Simulation summary

| Formula | Space group | Theory | Mean Bader charge (Na) [e] | Mean Bader charge (Sc) [e] | Mean Bader charge (Sb) [e] | Mean Bader charge (S) [e] |
|---|---|---|---|---|---|---|
| Na3Sc2SbS6 | No. 12 | r2SCAN | 0.86 | 1.88 | 1.35 | -1.28 |